Simulation summary

- Li3LaAs2 [P-3m1]: r2SCAN+rVV10 equilibrium crystal shape (ECS) elongation 1, flatness of the equilibrium crystal shape 1.17, dominant facet family's share of the equilibrium crystal shape (ECS) area 76 %, surface energy weighted by Wulff facet area fractions 0.76 J m⁻², E_f of a 5 nm nanoparticle -1.051 eV per atom, equilibrium morphology sphericity 0.859
- MgIn2O4 [P4122, No. 91]: HSE06 calculated bandgap energy 3.05 eV
- Zn4MnS5 [P3m1, No. 156]: r2SCAN+rVV10 magnetization M 0.00 μ_B/atom
- PtIn16Ga15Sb32 [I-4m2, No. 119]: r2SCAN+rVV10 heat of formation -0.17 eV per atom
- GdSnSbO6 [P312, No. 149], elements: metals: r²SCAN lowest antisite pair formation energy 0.26 eV
- SrHf(BO3)2 [R-3, No. 148]: an optimally tuned hybrid (PBE-based, with a spin-orbit correction) calculated Eg,dir − Eg,fund (OT hybrid functional) 0.10 eV
- Zr2Mn3Ni [P63/mmc, No. 194]: r²SCAN volume per atom 16.1 A^3/atom
- CuNbTe2 (1 0 -1) [P21/m, No. 11]: r²SCAN workfunction 4.59 eV
- Zn8In8Al7BO32 [Fmm2, No. 42]: r2SCANh magnetization M 0.00 μ_B/atom
- ilmenite-type MgGeO3 [R-3, No. 148]: HSE06 (remark: or more) smallest HSE06 direct gap between the first and second conduction bands near the band edge 3 eV
- Hf4C3N [R-3m, No. 166]: PBEsol calculated bandgap energy 0.00 eV
- HgZn3Te4 [Pmn21, No. 31], As_i defect: the study of a defect in DD-RSH-CAM (with r2SCAN+rVV10's lattice and size correction) DD-RSH-CAM donor transition level below the conduction band minimum 1.11 eV, acceptor charge transition level (CTL) of the defect above EV in DD-RSH-CAM 1.11 eV, deepest defect level from the nearest band edge (DD-RSH-CAM) 0.98 eV
- AgHf14ZrO32 [P1, No. 1]: PBE0 calculated bandgap energy 2.74 eV
- BiGa2S4 [P4/nnc, No. 126]: r2SCANh magnetization M 0.00 μ_B/atom
- Ca3AuN [Pm-3m]: RPA on RPBE's orbitals, for r2SCAN+rVV10's lowest face surface formation energy calculated within the random-phase approximation (RPA) 0.75 J m⁻²
- Y16CoSi31 [Fmm2]: r²SCAN ρ 4.27 g cm⁻³, formation energy ΔEcp relative to the most competing phases 81 meV/atom, cohesive energy of the solid 5.07 eV per atom, density of states at the Fermi level 0.45 per eV per atom